Simulation summary

* GaN, point defect K(Ga), charge +1, spin 3/2, about Cs symmetry, nucleus: N with 4 Ga at 1.94 to 1.95 Å, 2.87 Å from the atom with the most spin, mean of 3 alike: DD-PBE0 on HSE06 geometries (remark: a state with opposed spins is lower; the ground state is unsure) ¹⁴N Fermi contact hyperfine constant 1.56 MHz, dipolar hyperfine coupling T of ¹⁴N (A∥ = A_iso + 2T) 0.96 MHz, CQ(¹⁴N) 0.18 MHz, net spin within the atom's Voronoi cell 0.050 electrons
* amorphous In-Ga-Zn oxide (In:Ga:Zn = 10:1:1), In atom (bonded to 5 O; 4.00 Å from the defect) at interstitial H (charge -1; as a hydroxyl; nearest metals In at 2.6 Å, In at 2.6 Å, In at 2.7 Å, In at 2.8 Å and In at 3.1 Å): r2SCAN (remark: not checked against measurements; a learned potential made the glass; it may ionize in a larger cell; metals trap two of the electrons, and in HSE06 such forms are almost never as stable as charge +1; without the cell's charged background, about 0.2 eV higher per unit of positive charge; with the core hole its sign may differ) initial-state In 1s core-level binding energy shift relative to the In average in the defect-free film 0.32 eV, initial-state contribution to the In 1s binding energy shift, referenced to the same atom with no defect present -0.01 eV